DFT results

Q: What does r2SCAN give for Ta4MnNb5Ni2 (C2/m)?
A: The avg. distance from Nb to its 6 NNs is 2.594 angstrom and the avg. distance from Mn to its 6 NNs is 2.562 angstrom.

Q: What does PBEsol give for NbTaIn$_{2}$O$_{8}$ (P2)?
A: The avg. distance from Nb to its 6 NNs is 2.001 angstrom and the avg. distance from Ta to its 6 NNs is 2.001 angstrom.